DFT results

We ran r2SCAN+rVV10 on AlN(10-10), with one OH on each top Al and one H on each top N, after replacing 6.5 OH per nm² by Br (0.93 nm² cell) (remark: from a provisional projection; the starting surface has a lower form) and found that its initial-state average ICOHP of the back bonds to N left unbroken, for surface Al that gains 1 added Br neighbours is -5.43 eV and its mean ICOHP per intact Al–N back bond in the modified surface, surface Al carrying 1 added Br is -5.31 eV.
We ran r2SCAN+rVV10 on GaN(0001) with 75% of the surface Ga atoms terminated by OH and 25% by H2O, after adsorption of 7.6 HF/nm² (1.05 nm² slab cell) (remark: a rebuilt layer, which a real surface needn't reach; from a provisional projection; the polar slab has an unscreened field; the starting surface has a lower form) and found that its bond-averaged ICOHP before surface treatment for the retained back bonds to nitrogen of a raised surface gallium atom binding 2 added F is -5.64 eV and its mean ICOHP of unbroken Ga–N backbonds after surface modification (lifted surface Ga bound to 2 added F) is -4.67 eV.